First-principles data

intermetallic MgHfZn, (100)-oriented slab, ~8 Å thick, outermost Mg replaced by Cd; PBEsol; density of states within about 0.2 eV of the Fermi energy 0.687 states/eV per atom